HSE06 on r2SCAN geometries run on InGaZnO4 in the amorphous phase, Zn atom (neighbours O at 1.91, 2.10, 2.13, 2.16 and 2.18 Å; nearest metal Ga at 2.81 Å; 2.59 Å from the defect) at interstitial H (charge 0; as H on metal; nearest metals Zn at 2.0 Å, Ga at 2.3 Å, Ga at 2.5 Å, Zn at 2.6 Å and Zn at 2.7 Å) (remark: a learned potential made the glass; the structure isn't a minimum in HSE06; the isotropic part lacks core polarization; this form is never the stable one in HSE06) finished: isotropic ⁶⁷Zn hyperfine coupling = -9.2 MHz, principal ⁶⁷Zn hyperfine value (smallest in size) = -8.6 MHz, principal ⁶⁷Zn hyperfine value (middle in size) = -9.2 MHz, principal ⁶⁷Zn hyperfine value (largest in size) = -9.9 MHz